When TaTi2Se6 [C2/m] ((001) biaxial strain, ε∥ = -3.6%, ε⊥ = 0) is calculated with rVV10, the N(E) within ~0.2 eV of EF is 0.434 states/eV per atom, the strain energy per atom is 19.99 meV per atom and the average in-plane stress (tensile positive) is -4.241 GPa.
We ran DFT-PBEsol on CuGeSe2 [R-3m] (in the SnGeSe2 lattice) and found that its N(E) within ~0.2 eV of EF is 0.245 states/eV per atom.
When PdAg2CuIn2 [P3m1] (in the NiAg2CuIn2 lattice) is calculated with DFT-PBEsol, the N(E) within ~0.2 eV of EF is 0.250 states/eV per atom.
When TiPt3Li2 [Cmmm] (on the lattice of TiPt3Au2) is calculated with BEEF-vdW, the N(E) within ~0.2 eV of EF is 0.496 states/eV per atom.
When Sc5RuAg4 [P4/mmm] is calculated with WC, the N(E) within ~0.2 eV of EF is 0.819 states/eV per atom.
We ran DFT (r2SCAN) on CdPbPSb [I212121] (in the CdPbAsSb lattice) and found that its N(E) within ~0.2 eV of EF is 0.084 states/eV per atom.
When Pd3Sn [P63/mmc] (in the Ag3Sn lattice) is calculated with LDA (VWN), the N(E) within ~0.2 eV of EF is 0.437 states/eV per atom.
We ran AM05 on AuAl8 [I4/mmm] and found that its N(E) within ~0.2 eV of EF is 0.333 states/eV per atom.
When Pd2Si [P-62m] (-2% biaxial strain in the (11-20) plane) is calculated with r2SCAN+SOC, the N(E) within ~0.2 eV of EF is 0.195 states/eV per atom.
When Sc2TlSe [R3m] is calculated with MS1, the N(E) within ~0.2 eV of EF is 0.620 states/eV per atom and the average band velocity magnitude at EF is 3.625 10⁵ m/s.
We ran BEEF-vdW on NbS [P-6m2] (-1% equibiaxial strain in (10-10)) and found that its N(E) within ~0.2 eV of EF is 0.633 states/eV per atom, its average band velocity magnitude at EF is 5.523 10⁵ m/s, its strain energy per atom is 3.649 meV per atom and its average in-plane stress (tensile positive) is -3.543 GPa.
We ran DFT-PBEsol on LiRuC2O6 [R-3] and found that its N(E) within ~0.2 eV of EF is 0.428 states/eV per atom, its spin polarization near the Fermi level is -98.24 %, its G_VRH is 46.25 GPa, its VRH Young's modulus is 117.0 GPa, its C11 is 206.8 GPa and its C12 is 60.24 GPa.